DFT results

HSE06 on r²SCAN geometries run on H-modified Si(100) (3.4 H atoms/nm² added to the clean p(2×2) buckled-dimer surface), recoil ejection of SiH from the surface, COM kick to SiH along the outward normal, 3 Si-Si bonds to slab, group's Si at depth 1.39 Å from topmost atom, A_cell = 1.18 nm², T = 0 K (remark: the same calculation in r2SCAN missed its lab check on differences between elements' cohesive energies) finished: frozen-atom removal energy (to take neutral SiH far away with every atom frozen) = 7.05 eV